Calculated properties

r²SCAN gives CoPd (space group No. 156) a density of states within about 0.4 eV of the Fermi level of 0.873 states/eV per atom, a spin polarisation near the Fermi level of -57.80 % and a largest spin moment on one atom of 2.089 μB. As measured, CoPd (phase not stated) has an ordered moment of 2 μB (for Co, neutron diffraction).
vdW-DF2 gives Fe14CoNi (space group No. 139) a density of states within about 0.4 eV of the Fermi level of 0.974 states/eV per atom, a spin polarisation near the Fermi level of -5.56 %, a largest spin moment on one atom of 2.531 μB and an energy of mixing from Fe7Co and Fe7Ni in the P4/mmm structure of -1.333 meV/atom.
r2SCAN+rVV10 predicts that Ni3Cu3S8 (space group No. 166) has a density of states within about 0.4 eV of the Fermi level of 0.621 states/eV per atom.
LDA+U+SOC predicts that substitutional gadolinium on the cadmium site (Gd_Cd) in monteponite (CdO) (1/16 substitution) has a density of states within about 0.4 eV of the Fermi level of 0.039 states/eV per atom, a net spin moment of the cell of 6.952 μB, a largest spin moment on one atom of 6.806 μB and a largest orbital moment on one atom, in size of 0.014 μB.
r²SCAN predicts that neutral nitrogen in an interstitial position (N_i) in PdIn2 (space group No. 140) (24-atom supercell) has a density of states within about 0.4 eV of the Fermi level of 0.378 states/eV per atom.
r²SCAN predicts that a magnesium substitutional (Mg_Ni) in Ni (1/27 substitution) has a density of states within about 0.4 eV of the Fermi level of 1.152 states/eV per atom, a spin polarisation near the Fermi level of -72.06 %, a net spin moment of the cell of 16.75 μB and a largest spin moment on one atom of 0.707 μB.
optB88-vdW gives V5Tl (space group No. 65) a density of states within about 0.4 eV of the Fermi level of 0.950 states/eV per atom.
r²SCAN predicts that a neutral titanium vacancy defect (Vac_Ti) (site 1 of 5) in Ti12PtIn3 (space group No. 123) (32-atom supercell) has a density of states within about 0.4 eV of the Fermi level of 1.241 states/eV per atom.
GGA-PBEsol predicts that substitutional copper on the manganese site (Cu_Mn) in CrMnRh6 (space group No. 123) (1/4 substitution) has a density of states within about 0.4 eV of the Fermi level of 1.011 states/eV per atom, a spin polarisation near the Fermi level of 23.67 %, a net spin moment of the cell of 9.99 μB and a largest spin moment on one atom of 2.967 μB.
GGA-PBEsol gives Zr4VC2N3 (space group No. 44) a density of states within about 0.4 eV of the Fermi level of 0.395 states/eV per atom.
HSE predicts that a neutral platinum vacancy defect (Vac_Pt) (12-fold site) in Pt5CuP (space group No. 123) (28-atom supercell) has a density of states within about 0.4 eV of the Fermi level of 0.463 states/eV per atom.
HLE17 gives Be17Hf2 (space group R-3m) a density of states within about 0.4 eV of the Fermi level of 0.162 states/eV per atom.